With PBE, we obtain for HfTiC2 (Pmmn) a ΔEf of -0.90 eV per atom.

With MACE-MPA-0 (machine-learned potential), we obtain for InAlPAs (Pmn21) a ΔEf of -0.38 eV per atom.

With PBE, we obtain for LiAg (R-3m) a ΔEf of -0.16 eV per atom.

Calculations on Co2TaNb5S12 (P321) with PBE (remark: doubtful: it includes the strain energy of another functional's geometry) yield a ΔEf of -1.00 eV per atom.

With r²SCAN, we obtain for Ga2AlAs3 (Cc) a ΔEf of -0.50 eV per atom.

Calculations on TiWN (P3m1) with SevenNet-0 (machine-learned potential) yield a ΔEf of -0.92 eV per atom.

Calculations on HfTa2C3 (Immm) with PET-MAD-S 1.6 (machine-learned potential) yield a ΔEf of -0.88 eV per atom.

With PET-OMat-S+D3(BJ) (machine-learned potential), we obtain for InGa2Al2N5 (Cm) a ΔEf of -0.84 eV per atom.

With PET-MAD-S 1.6 (machine-learned potential), we obtain for Os4Cd3Si3 (C2/m) a ΔEf of 0.07 eV per atom.

Calculations on GeSi2N4 (I-42d) with SevenNet-l3i5 (machine-learned potential) yield a ΔEf of -0.71 eV per atom.

Calculations on MoWPt3Au3 (I4mm) with PBEsol (remark: doubtful: it includes the strain energy of another functional's geometry) yield a ΔEf of 0.30 eV per atom.

With PBE, we obtain for CrMoN2 (P6_3/mmc) (remark: doubtful) a ΔEf of -0.43 eV per atom.

Calculations on CdZn2O3 (P31m) with PBEsol yield a ΔEf of -1.31 eV per atom.

Measurements on NiSi (Pnma) find a formation enthalpy of -20.6 kcal/mol (298 K). Calculations on B20 NiSi with PBE (remark: doubtful: it includes the strain energy of another functional's geometry) yield a ΔEf of -0.40 eV per atom.

Calculations on SnSiS2Se2 (C2) with RPBE (remark: doubtful: it includes the strain energy of another functional's geometry) yield a ΔEf of -0.37 eV per atom.

With optB88-vdW, we obtain for WMo3S4Te4 (Pm) a ΔEf of -0.47 eV per atom.